Simulation summary

Ge2Pd6Si (P3, No. 143) by SCAN (remark: doubtful: it includes the strain energy of another functional's geometry) → energy of mixing ΔE_mix (reference states: Pd2Si and Pd2Ge, both in space group P31m) 1.143 meV per atom